CH3CH2CH2CH adsorbed on Al-terminated γ-TiAl(110); rev-vdW-DF2 (remark: this method missed its lab check); ΔE_form (ref. CH4(g) and H2(g)): 2.40 eV
adsorbed MoO(OH)I2 on Mo(110); r2SCAN+rVV10//rev-vdW-DF2 (remark: the same calculation in rev-vdW-DF2 missed its lab check); formation energy (reference phases: Mo(s), HI(g), H2O(g), H2(g)): -7.03 eV
Al* on Ru(10-11); optB88-vdW//rev-vdW-DF2 (remark: the same calculation in rev-vdW-DF2 missed its lab check); formation energy with respect to Al(s): -1.52 eV
cyclo[CCCH2CH2CCHCHCH2] adsorbed on Rh(211); optB88-vdW//rev-vdW-DF2 (remark: the same calculation in rev-vdW-DF2 missed its lab check); ΔE_form (ref. CH4(g) and H2(g)): 7.09 eV